monoclinic Ca<sub>2</sub>LiNTe in C2/m, No. 12
functional: DFT (PBEsol)
remark: doubtful: it relaxed to a cell whose proportions differ from the given one's by over 8%
mean atomic volume: 19.7 A^3/atom